Task: estimate the r²SCAN+U result for WCoF₆ (No. 148).
Answer: V/N 13.2 A^3/atom